Computed values

[SevenNet-l3i5 (machine-learned potential)] rocksalt TaC in Fm3̄m, B-on-C substitution (B_C), substitution level 1/16: substitution energy = 0.1 eV
[DFT-LDA] ordered MgSe₀.₇₅S₀.₂₅ in Pm3̄m, Sb-on-S substitution (Sb_S), substitution level 1/4 (remark: doubtful: it includes the strain energy of another functional's geometry): substitution energy = 3.9 eV
[DFT (PBE)] Cu2InAlO4 in P-1, Pb substituting for Al, 1 in 4: substitution energy = 5.4 eV
[PBE+D3(BJ)] ordered W₀.₅Mo₀.₅Te₂ in P2₁/m, Bi-on-Te substitution (Bi_Te) (site 3 of 4), substitution level 1/16: substitution energy = 1.0 eV
[PBE+D3] ordered Ba₀.₇₅Sr₀.₂₅Si₂ in C2/m, In-on-Si substitution (In_Si) (site 3 of 4), substitution level 1/24 (remark: doubtful: it includes the strain energy of another functional's geometry): substitution energy = 0.3 eV
[DFT (PBEsol)] TaMoS4 in P-6m2, In substituting for Mo, 1 in 4 (remark: doubtful: it includes the strain energy of another functional's geometry): substitution energy = 5.1 eV
[r2SCAN meta-GGA] P-AuBr, S-on-Br substitution (S_Br), +1.2% (001) epitaxial strain, dopant fraction 1/16 (remark: doubtful: it includes the strain energy of another functional's geometry): substitution energy = 1.1 eV
[DFT (PBE)] MgZn₄SSe₄ in Cm, Te-on-Se substitution (Te_Se) (site 3 of 4), substitution level 1/12 (remark: doubtful): substitution energy = 1.1 eV
[PET-MAD-S 1.6 (machine-learned potential)] Nb2WCN2 in P3m1, Cl substituting for C, 1 in 4: substitution energy = 3.8 eV
[r2SCAN+D3(BJ)] zincblende GaN in F4̄3m, C-on-N substitution (C_N), substitution level 1/16 (remark: doubtful: it includes the strain energy of another functional's geometry): substitution energy = 3.8 eV
[DFT (PBEsol)] In₂B₂AsP₃ in Pm, Ge-on-In substitution (Ge_In) (next to 1 As and 3 P), substitution level 1/8: substitution energy = -0.3 eV
[PBE+D3(BJ)] CdI2-type MgBr₂ in P3̄m1, Se-on-Br substitution (Se_Br), -0.5% (0001) epitaxial strain, dopant fraction 1/18: substitution energy = 2.8 eV
[r2SCAN+D3(BJ)] 1T-HfS₂, N-on-S substitution (N_S), substitution level 1/18 (remark: doubtful): substitution energy = 1.9 eV
[DFT-LDA] beta-InSe in P63/mmc, Sn substituting for In, 1 in 16 (remark: doubtful: it includes the strain energy of another functional's geometry): substitution energy = 1.1 eV
[PET-OMat-S (machine-learned potential)] ordered W₀.₅Mo₀.₅Se₂ in P6̄m2, vanadium-on-W substitution, substitution level 1/4 (remark: doubtful: it includes the strain energy of another functional's geometry): substitution energy = -0.6 eV
[MACE-MPA-0 (machine-learned potential)] FePdSi₄ in R3̄m, Ag-on-Pd substitution (Ag_Pd), substitution level 1/4: substitution energy = 2.2 eV
[DFT (PBE)] ordered TiSe₀.₅S₀.₅ in Imm2, Nb-on-Ti substitution (Nb_Ti), substitution level 1/16: substitution energy = 0.9 eV
[PET-OMat-S+D3(BJ) (machine-learned potential)] Sn₃SSe₅ in P3m1, Cl-on-S substitution (Cl_S), substitution level 1/4: substitution energy = -0.7 eV
[r2SCAN meta-GGA] orthorhombic BaH₂, Ca-on-Ba substitution (Ca_Ba), substitution level 1/8: substitution energy = 0.3 eV
[WC] MgZn₂Te₃ in Imm2, In-on-Zn substitution (In_Zn), substitution level 1/10 (remark: doubtful: it includes the strain energy of another functional's geometry): substitution energy = 0.8 eV
[DFT (PBE)] Ti₂ReRu in Fm3̄m, W-on-Re substitution (W_Re), substitution level 1/8: substitution energy = 1.1 eV
[PET-OMat-S (machine-learned potential)] MoSSe in P6̄m2, Sb-on-Se substitution (Sb_Se), +2% (0001) epitaxial strain, dopant fraction 1/8 (remark: doubtful: it includes the strain energy of another functional's geometry): substitution energy = 1.6 eV
[RPBE] LuScSi2O7 in C2, Cd substituting for Sc, 1 in 4 (remark: doubtful: it includes the strain energy of another functional's geometry): substitution energy = 7.8 eV
[MACE-MPA-0 (machine-learned potential)] Zr3N2 in R-3c, O substituting for N, 1 in 12: substitution energy = -1.6 eV
[PBE+D3(BJ)] MoVS₄ in P6̄m2, Sb-on-Mo substitution (Sb_Mo), substitution level 1/4: substitution energy = 5.4 eV
[r2SCAN+rVV10] C in Fmmm, substitutional N atom (N_C), substitution level 1/48 (remark: doubtful: the cells may differ in a second way, such as a distortion that only some of them made, so their differences needn't come from the stated change): substitution energy = 0.7 eV
[DFT (PBE)] H2CdO2 in P-3m1, In substituting for Cd, under +1% of biaxial strain in the (0001) plane (on the ordered crystal's own axes), 1 in 6 (remark: doubtful: it includes the strain energy of another functional's geometry): substitution energy = 0.0 eV
[PBE+D3(BJ)] TaMo₃S₈ in Pmm2, P-on-S substitution (P_S) (site 1 of 4), substitution level 1/16: substitution energy = 2.2 eV
[WC] PbAl2O4 in Ama2, Ge substituting for Al, 1 in 12 (remark: doubtful: it includes the strain energy of another functional's geometry): substitution energy = 5.4 eV
[PET-OMat-S (machine-learned potential)] Ga₄N₃P in P3m1, Zn-on-Ga substitution (Zn_Ga) (site 2 of 4), substitution level 1/16: substitution energy = 0.3 eV
[PET-OMat-S (machine-learned potential)] NbCo2 in Fd-3m, Ta substituting for Nb, 1 in 8: substitution energy = -0.2 eV
[revPBE] Si₃C in Imm2, B-on-Si substitution (B_Si) (site 3 of 3), substitution level 1/24 (remark: doubtful: it includes the strain energy of another functional's geometry): substitution energy = 0.7 eV